Calculated properties

Compound; System; Theory; Remark; 0 K bond dissociation energy [eV]
the gas-phase dissociation InMe2(SiCl3) → InMe2 + SiCl3; -; CCSD(T)//ωB97X-D3(BJ); not checked against measurements; 2.85
the gas-phase dissociation GaH(NMe2)2 → GaH(NMe2) + NMe2; -; CCSD(T)//ωB97X-D3(BJ); not checked against measurements; 3.32
gas-phase dissociation BMe2(OPh) → BMe2 + OPh; -; B2GP-PLYP-D3(BJ)//ωB97X-D3(BJ); "not checked against measurements; spin-contaminated"; 5.20
the gas-phase dissociation GeCl3(NSi2H6) → GeCl2(NSi2H6) + Cl; -; CCSD(T)//ωB97X-D3(BJ); not checked against measurements; 3.94
the gas-phase dissociation ScCp2(SH) → ScCp(SH) + Cp; -; B2GP-PLYP-D3(BJ)//ωB97X-D3(BJ); not checked against measurements; 4.66
gas-phase dissociation Hf(NMe2)3(SMe) → Hf(NMe2)3 + SMe; -; r2SCAN-D4//ωB97X-D3(BJ); not checked against measurements; 3.97
cleavage of the ScCl3–pyridine dative bond in gas-phase ScCl3(py), giving ScCl3 + pyridine; py: pyridine; ωB97M-V//ωB97X-D3(BJ); not checked against measurements; 1.72
isolated Co(CO)2(NO)(thf) complex splitting into Co(CO)2(NO) and THF; thf: tetrahydrofuran; PBE0-D3(BJ)//ωB97X-D3(BJ); not checked against measurements; 0.73
gas-phase dissociation SeMe(NEt2) → SeMe + NEt2; -; B2GP-PLYP-D3(BJ)//ωB97X-D3(BJ); not checked against measurements; 1.99
gas-phase dissociation Hf(OMe)4(NMe3) → Hf(OMe)4 + NMe3; -; PBE0-D3(BJ)//ωB97X-D3(BJ); not checked against measurements; 0.70
gas-phase dissociation NiCl2(tmeda) → NiCl(tmeda) + Cl; tmeda: tetramethylethylenediamine; ωB97M-V//ωB97X-D3(BJ); not checked against measurements; 3.70
gas-phase dissociation Mg(NHMe)(NEtMe) → Mg(NEtMe) + NHMe; -; ωB97M-V//ωB97X-D3(BJ); not checked against measurements; 3.26
the gas-phase dissociation Y(OAc)3 → Y(OAc)2 + OAc; -; ωB97M-V//ωB97X-D3(BJ); not checked against measurements; 6.26
gas-phase dissociation GeMe3(iPr) → GeMe2(iPr) + CH3; -; CCSD(T)//ωB97X-D3(BJ); not checked against measurements; 3.47
gas-phase dissociation NbCl4(OtBu) → NbCl3(OtBu) + Cl; -; ωB97M-V//ωB97X-D3(BJ); not checked against measurements; 3.07
dissociation of the isopropyl group from Sc(iPr)Cl2 in the gas phase, yielding ScCl2 + iPr; -; ωB97M-V//ωB97X-D3(BJ); "not checked against measurements; unsure, as CCSD(T) disagrees"; 2.65
gas-phase dissociation InMe2(iPr-amd) → InMe(iPr-amd) + CH3; iPr-amd: N,N'-diisopropylacetamidinato; r2SCAN-D4//ωB97X-D3(BJ); not checked against measurements; 2.51
gas-phase dissociation RhCp(CO)(NCMe) → RhCp(NCMe) + CO; NCMe: acetonitrile; r2SCAN-D4//ωB97X-D3(BJ); not checked against measurements; 1.93
gas-phase dissociation GeMe(OMe)2 → GeMe(OMe) + OCH3; -; CCSD(T)//ωB97X-D3(BJ); not checked against measurements; 2.19
gas-phase dissociation Sb(tBu)Cl2 → Sb(tBu)Cl + Cl; -; r2SCAN-D4//ωB97X-D3(BJ); not checked against measurements; 3.50
gas-phase Cr(CO)5(PF3) fragmentation yielding Cr(CO)5 and PF3; -; r2SCAN-D4//ωB97X-D3(BJ); not checked against measurements; 1.80
gas-phase dissociation MnCp(CO)(PH3) → Mn(CO)(PH3) + Cp; -; PBE0-D3(BJ)//ωB97X-D3(BJ); "not checked against measurements; a ground state's spin is unsure"; 3.50
gas-phase dissociation LaCl2(OtBu) → LaCl2 + OtBu; -; B2GP-PLYP-D3(BJ)//ωB97X-D3(BJ); not checked against measurements; 5.11
gas-phase dissociation Mg(OH)(dmap) → Mg(dmap) + OH; dmap: 1-dimethylamino-2-propoxo; ωB97M-V//ωB97X-D3(BJ); not checked against measurements; 4.99
gas-phase dissociation AsMe2(OiPr) → AsMe(OiPr) + CH3; -; PBE0-D3(BJ)//ωB97X-D3(BJ); not checked against measurements; 2.61
the gas-phase dissociation Nb(SiH3)Cl4 → Nb(SiH3)Cl3 + Cl; -; CCSD(T)//ωB97X-D3(BJ); not checked against measurements; 3.34
the gas-phase dissociation TeMe(NiPr2) → Te(NiPr2) + CH3; -; r2SCAN-D4//ωB97X-D3(BJ); not checked against measurements; 1.77
gas-phase Mo(C2H4)(CO)3 fragmentation yielding Mo(C2H4)(CO)2 and CO; -; CCSD(T)//ωB97X-D3(BJ); not checked against measurements; 1.84
gas-phase dissociation CuCl(NMe3) → Cu(NMe3) + Cl; -; CCSD(T)//ωB97X-D3(BJ); not checked against measurements; 5.10
gas-phase dissociation MoO2H(iPr-amd) → MoO2H + iPr-amd; iPr-amd: N,N'-diisopropylacetamidinato; ωB97M-V//ωB97X-D3(BJ); not checked against measurements; 4.60
the gas-phase dissociation NbF5(OMe2) → NbF4(OMe2) + F; -; PBE0-D3(BJ)//ωB97X-D3(BJ); not checked against measurements; 5.26
gas-phase dissociation GaMe2(OAc) → GaMe(OAc) + CH3; -; CCSD(T)//ωB97X-D3(BJ); not checked against measurements; 3.38